Zr5Ru(110) (space group #123), 9.2 Å thick by r2SCAN => ⟨dNN⟩ 2.872 Å, film thickness (nucleus to nucleus) 6.891 Å, shortest interatomic distance d_min 2.690 Å
CoPdNi2 (space group P3m1), (11-20) surface, 3.9 Å film by PBEsol => ⟨dNN⟩ 2.336 Å, film thickness (nucleus to nucleus) 2.797 Å, shortest interatomic distance d_min 2.159 Å
Y2ScGa6(10-10) (space group #191), 12.7 Å thick by PBEsol => ⟨dNN⟩ 2.653 Å, film thickness (nucleus to nucleus) 11.02 Å, shortest interatomic distance d_min 2.438 Å
In2MnTeO8 (space group Cmmm), (100) surface, 9.9 Å film by r2SCAN => ⟨dNN⟩ 1.928 Å, film thickness (nucleus to nucleus) 9.673 Å, shortest interatomic distance d_min 1.754 Å